First-principles data

crystal  symmetry  experiment  method  remark  result
Co3Ni3C  P-3m1  -  PBEsol  the magnetic order is undecided  largest atomic moment 1.70 μB
CaLaMgTaO6  P-1  -  r2SCAN  -  formation energy -3.40 eV/atom
trigonal ordered FeSn0.5Ge0.5  P-3m1, trigonal  -  r2SCAN  -  volume 19.1 Å³/atom
monoclinic TaWO5  P21/c, monoclinic  -  r²SCAN+U  -  magnetic moment 0.00 μB/atom
orthorhombic LiCoN  Pnma, orthorhombic  -  r2SCAN  -  shear modulus 45 GPa; Young's modulus 110 GPa
hexagonal Th3Fe14Be  P-62m, hexagonal  -  r2SCAN  -  formation energy 0.03 eV/atom
orthorhombic Ca2ZrS4  Pnma, orthorhombic  -  r²SCAN+rVV10  -  calculated band gap 1.02 eV
triclinic NiZrWN4  P-1, triclinic  -  r2SCAN  -  formation energy -0.72 eV/atom
triclinic V5Si4O13F2  P1, triclinic  -  r²SCAN+rVV10  the magnetic order is undecided  largest atomic moment 2.09 μB; magnetisation 0.13 T; lead of parallel spins over the best other order -182 meV per magnetic atom
orthorhombic CuAuGe  Pnma, orthorhombic  -  r2SCAN  -  density 11.19 g/cm³; energy above competing phases 115 meV/atom; cohesive energy 3.65 eV/atom; states at Fermi level 0.26 per eV per atom
(01-14) trigonal Lu3MgZrN5 surface  P3m1, trigonal  -  r2SCAN  -  surface energy 1.41 J/m2
orthorhombic GaTiN  Pmmn, orthorhombic  -  r2SCAN  -  density 5.83 g/cm³; energy above competing phases 54 meV/atom; cohesive energy 5.35 eV/atom; states at Fermi level 0.39 per eV per atom
triclinic NO2  P-1, triclinic  NO2 (solid, Im-3): density = 1.979 g/cm³ (78 K)  rev-vdW-DF2  -  density 1.97 g/cm³; energy above competing phases 78 meV/atom
orthorhombic Y2FeS4  Pnma, orthorhombic  -  r²SCAN+rVV10  -  magnetic moment 0.00 μB/atom
triclinic Ag2SeS4  P1, triclinic  -  r2SCAN  -  density 3.81 g/cm³; cohesive energy 2.81 eV/atom
Be2AlO2N  P3m1  -  HSE06  -  calculated band gap 6.79 eV